DFT results

According to PBEsol, Zn₂InN (R-3m) has a volume per atom of 14.7 Å³/atom. At the r2SCAN level, YNi₃Cu₂ (P6/mmm) shows a volume per atom of 13.6 Å³/atom.